Computed values

compound, system, method, ²⁷Al quadrupolar coupling constant [MHz], atomic spin population (Voronoi partitioning) [electrons]
w-aluminium nitride, "substitutional Fe on the Al site (Fe_{Al}), charge 0, spin 5/2, about C3v symmetry, nucleus: Al with 4 N at 1.89 to 1.90 Å, 4.97 Å from the atom with the most spin", PBEsol on HSE06 geometries, 1.75, 0.002